Calculated properties

ZrTe2 [P63mc] | r²SCAN+D4 | shear elastic modulus: 14 GPa | Young's modulus: 35 GPa
SnC2N4 [Pbcn] | r2SCAN meta-GGA | formation energy: 0.14 eV per atom
ordered Hf0.2Ti0.8N [I4/m], (310) facet | r2SCAN meta-GGA | vacuum work function: 2.57 eV
PbSr3Se4 [Cmmm] | r²SCAN+rVV10 | volume per atom: 30.2 A^3/atom
Ca2Ag4Sn3GeCl16 [P1] | a search for surface states (r²SCAN+rVV10) (remark: a learned potential puts a cut that couldn't be used 0.07 J/m² lower) | calculated energy by which filled surface states extend into the bandgap: 0.00 eV
Ti3Sr2KON5 [P4/nmm] | r2SCAN meta-GGA | mass density: 4.21 g/cm3 | energy relative to competing phases: -30 meV atom⁻¹ | cohesive energy Ec: 5.55 eV per atom
V2Zn3O8 [P21/c] | r2SCAN meta-GGA | formation energy: -2.13 eV per atom
Hf5Ge3B [P63/mcm], (21-30) facet | DFT (PBEsol) | specific surface energy: 2.05 J/m2
HgMg2Se3 [Cc] | r²SCAN+rVV10 | bulk modulus K: 51 GPa
W8Cu7PbO32 [P1] | r²SCAN+U | bulk modulus K: 108 GPa
LiPtSc6I12 [R-3] | HSE06 hybrid DFT | calculated energy band gap: 0.63 eV
Ni2CsB2 [Cmcm] | r2SCAN meta-GGA | specific surface energy of the easiest face in its most favourable termination: 0.26 J/m2 | electron work function for the energetically most favorable surface orientation and termination: 1.65 eV